Task: estimate the r2SCAN shifted to the HSE06 gap result for Ra₃HgTa₂O₉ [P3̄m1].
Answer: refractive index at 589 nm (across c) 2.15 and refractive index at 589 nm (along c) 2.14